{"formula": "beta-NaFeO2-type ZnGeN2", "case": "neutral Zn vacancy", "xc": "r2SCAN with the RPA's correction", "RPA-corrected zinc vacancy formation energy [eV]": 6.10}
{"formula": "ilmenite-type ZnGeO3", "sg": "R-3", "case": "neutral Zn vacancy", "xc": "r2SCAN with the RPA's correction", "RPA-corrected zinc vacancy formation energy [eV]": 7.40}